Computed values

HISS gives O vacancy with added F near the amorphous HfO2/amorphous In2O3 interface (distance from interface 1 into the amorphous In2O3: 0.6 Å) (remark: one site in one model; shallow levels aren't counted) a q for E_VBM ≤ E_F ≤ E_CBM in a-In2O3 of 1 e.